First-principles data

crystal & system & functional & dTS(Al-H), breaking bond [Å] & abs(ν_imag) at the TS, rigid slab [1/cm] & net atomic Bader charges summed over the adsorbate in the transition state [e] & ZPE difference between transition state and initial state [eV] \\
\hline
reaction AlH3(N(CH3)3)* → AlH2(N(CH3)3)* + H* on Ru(0001) precovered with 2.5 acac per nm² & 1.59 nm² cell, acac: acetylacetonate & rev-vdW-DF2 & 2.50 & 414 & 0.89 & -0.09 \\
reaction AlH3(N(CH3)3)* → AlH2(N(CH3)3)* + H* on Mo(110) precovered with 2.9 (CH3)3CN per nm² & supercell area of 1.75 nm² & rev-vdW-DF2 & 2.10 & 537 & 0.00 & -0.07 \\